Computed values

Q: What does r2SCAN with independent particles and HSE06's gap give for Cd2CaSrO4 (space group Cmmm, no. 65)?
A: The difference in optical absorption threshold between polarizations is 0.14 eV, the IPA optical dielectric constant is 4.45, the theoretical maximum solar cell efficiency for a film 500 nm thick is 12.3 % and the optical absorption coefficient α at 589 nm is 0.23 per μm.

Task: estimate the r2SCAN with independent particles and HSE06's gap result for ReLa2O5 (space group I4/m, no. 87) (gap: HSE06, wavelength: 589, thickness: 500).
Answer: difference in optical absorption threshold between polarizations 0.01 eV, optical absorption coefficient α at 589 nm 0.00 per μm, theoretical maximum solar cell efficiency for a film 500 nm thick 13.2 % and IPA optical dielectric constant 5.15

Q: What does r2SCAN with independent particles and HSE06's gap give for Ba2GeTe2Se2 (space group P2_1/m, no. 11)?
A: The difference in optical absorption threshold between polarizations is 0.54 eV, the IPA optical dielectric constant is 6.49, the theoretical maximum solar cell efficiency for a film 500 nm thick is 20.8 % and the optical absorption coefficient α at 589 nm is 1.34 per μm.

Task: estimate the r2SCAN with independent particles and HSE06's gap result for cadmium orthosilicate (Cd2SiO4) (space group R-3, no. 148) (gap: HSE06, wavelength: 589, thickness: 500).
Answer: difference in optical absorption threshold between polarizations 0.01 eV, optical absorption coefficient α at 589 nm 0.00 per μm, theoretical maximum solar cell efficiency for a film 500 nm thick 0.2 %, IPA optical dielectric constant 3.12 and Abbe number (ν_d) 33.3

Task: estimate the r2SCAN with independent particles and HSE06's gap result for melilite-type ZnBa2Ge2O7 (gap: HSE06, wavelength: 589, thickness: 500).
Answer: difference in optical absorption threshold between polarizations 0.05 eV, optical absorption coefficient α at 589 nm 0.00 per μm, theoretical maximum solar cell efficiency for a film 500 nm thick 0.0 %, IPA optical dielectric constant 3.01 and Abbe number (ν_d) 47.2

Task: estimate the r2SCAN with independent particles and HSE06's gap result for Al2Cu2Se3S (space group C2, no. 5).
Answer: difference in optical absorption threshold between polarizations 0.22 eV and IPA optical dielectric constant 6.09

Q: What does r2SCAN with independent particles and HSE06's gap give for Ga2InSb3 (space group Cc, no. 9)?
A: The difference in optical absorption threshold between polarizations is 0.01 eV, the IPA optical dielectric constant is 13.10, the theoretical maximum solar cell efficiency for a film 500 nm thick is 26.7 % and the optical absorption coefficient α at 589 nm is 15.36 per μm.

Q: What does r2SCAN with independent particles and HSE06's gap give for stannite CZGS?
A: The difference in optical absorption threshold between polarizations is 0.34 eV, the IPA optical dielectric constant is 6.89, the theoretical maximum solar cell efficiency for a film 30 nm thick is 7.7 % and the optical absorption coefficient α at 589 nm is 3.18 per μm.
As measured, Cu2ZnGeS4 (phase not stated) has an electronic permittivity of 6.3 (Sellmeier extrapolation to infinite wavelength, spectroscopic ellipsometry).